First-principles data

amorphous InGaZnO4 of low density (5.24 g/cm³), Zn atom (bonded to 3 O; to 4 O without the defect; 3.32 Å from the defect) at interstitial H (charge -1; as a hydroxyl; nearest metals Ga at 2.5 Å, Ga at 2.7 Å, In at 2.7 Å, Ga at 3.3 Å and Zn at 3.3 Å) by r2SCAN meta-GGA (remark: such values missed their lab check; a learned potential made the glass; metals trap two of the electrons, and in HSE06 such forms are almost never as stable as charge +1; includes a lasting rearrangement of the glass) → ⁶⁷Zn NMR quadrupolar coupling parameter C_Q -19.1 MHz, asymmetry parameter of the nuclear quadrupole interaction 0.86